[HISS] regular Ge-O bond near the interface of Al2O3 on Ge(001), 0.1 Å into the amorphous Al2O3 from interface 1, the upper (001) face of Ge against Al2O3, total charge 0, reaction: Ge-O + H2 → Ge-H + H-O (remark: one path at one site in one model; not checked against measurements): activation energy of the forward reaction = 0.56 eV, reverse reaction barrier = 0.71 eV, ΔE = E_final − E_initial = -0.16 eV
[HISS] silicon dangling bond back-bonded to three carbon atoms near the interface of SiO2 with the (1-100) face of 4H-SiC, 0.2 Å into the 4H-SiC from interface 1, total charge 0, reaction: Si• + HF → Si-F + H (remark: one path at one site in one model; the released atom ends up bonded, not free; a higher saddle may be missing; not checked against measurements): activation energy of the forward reaction = 0.99 eV
[HISS] O vacancy in the vicinity of the a-SiO2/a-HfO2 interface, 0.6 Å into the amorphous HfO2 from interface 2, total charge +2, reaction: H in the O vacancy + H on a nearby anion → the vacancy + H2 (remark: one path at one site in one model; may include a change elsewhere in the stack; the reactants have a lower arrangement; not checked against measurements): activation energy of the forward reaction = 1.48 eV
[DFT-r2SCAN] V_O near an interface of the Al-doped HfO2/SiO2/Si(001) stack, 0.2 Å into the amorphous HfO2 from interface 3, the second interface of SiO2 with HfO2, total charge 0, reaction: the O vacancy + H2 → 2 H on its cations (remark: one path at one site in one model; may include a change elsewhere in the stack; not checked against measurements): activation energy of the forward reaction = 0.34 eV, reverse reaction barrier = 0.35 eV, ΔE = E_final − E_initial = -0.01 eV
[HISS] an O vacancy near the interface of SiO2 on the polar faces of GaN, 3.0 Å into the amorphous SiO2 from interface 1, the Ga face, (0001), of GaN against SiO2, total charge 0, reaction: Si-Si + H2O → Si-OH + H-Si (remark: one path at one site in one model; may include a change elsewhere in the stack; not checked against measurements): activation energy of the forward reaction = 1.20 eV, reverse reaction barrier = 1.89 eV, ΔE = E_final − E_initial = -0.70 eV
[DFT-HSE06] Si DB backed by three O atoms near the Si(110)/SiO2 interface, 4.3 Å into the amorphous SiO2 from interface 2, total charge 0, reaction: Si-H + H′2 → Si-H′ + HH′ (remark: one path at one site in one model; a doubtful saddle; an unconfirmed saddle; this method missed its lab check): activation energy of the forward reaction = 2.46 eV, reverse reaction barrier = 2.56 eV